First-principles data

According to r2SCAN, an unsupported (110) film with a thickness of 0.72 nm, made of ScAl₃ (Pm3̄m, no. 221) (5-atomic-layer slab, Al termination on both surfaces, ordered Cl overlayer adsorbed on the upper one at a coverage of 4.2 atoms/nm², 300 K, current ∥ [001]) (remark: not checked against measurements) has a width-normalised ballistic conductance for a chemical potential shift of -0.2 eV of 5.85 G₀/nm, a width-normalised ballistic conductance for a chemical potential shift of -0.1 eV of 6.35 G₀/nm, a width-normalised ballistic conductance for a chemical potential shift of +0.1 eV of 5.95 G₀/nm and a width-normalised ballistic conductance for a chemical potential shift of +0.2 eV of 5.64 G₀/nm. According to r2SCAN, an unsupported (100) film with a thickness of 1.29 nm, made of AlNi (Pm3̄m, no. 221) (9-atomic-layer slab, Al termination on both surfaces, ordered O overlayer adsorbed on the upper one at a coverage of 6.1 atoms/nm², 300 K, current ∥ [011]) (remark: not checked against measurements) has a ballistic conductance per unit width G/W of 13.5 G₀/nm, an area-normalized ballistic conductance of 0.813 ×10¹⁵ S/m², a specific ballistic conductance (G/A) divided by its bulk value of 0.791, a CRTA conductivity divided by the bulk value at identical τ of 0.634 and a fraction of the adsorbate-free film's ballistic conductance along the same lattice direction of 0.860. According to r2SCAN, a free-standing 1.81 nm thick (110) film of MoSi2 (I4/mmm) (8 atomic layers, with 5.6 N atoms/nm² adsorbed in an ordered layer on the top face, 300 K, current along [1-1-1]) (remark: not checked against measurements) has a width-normalised ballistic conductance for a chemical potential shift of -0.2 eV of 3.83 G₀/nm, a width-normalised ballistic conductance for a chemical potential shift of -0.1 eV of 3.96 G₀/nm, a width-normalised ballistic conductance for a chemical potential shift of +0.1 eV of 5.26 G₀/nm and a width-normalised ballistic conductance for a chemical potential shift of +0.2 eV of 5.20 G₀/nm. At the PBEsol on rescaled r2SCAN geometries level, an unsupported (0001) film with a thickness of 0.48 nm, made of MoP (P6̄m2, no. 187) (thickness 3 atomic layers, two P-terminated surfaces, T = 300 K, I ∥ [11̄00]) (remark: not checked against measurements; a lower magnetic state may have been missed) shows a width-normalised ballistic conductance for a chemical potential shift of -0.2 eV of 8.28 G₀/nm, a width-normalised ballistic conductance for a chemical potential shift of -0.1 eV of 7.84 G₀/nm, a width-normalised ballistic conductance for a chemical potential shift of +0.1 eV of 8.20 G₀/nm and a width-normalised ballistic conductance for a chemical potential shift of +0.2 eV of 8.15 G₀/nm.